## Sr2MgCu in Amm2
r²SCAN results
real part of the dielectric function at 633 nm: -9.2
ε$_{2}$ at 633 nm: 6.1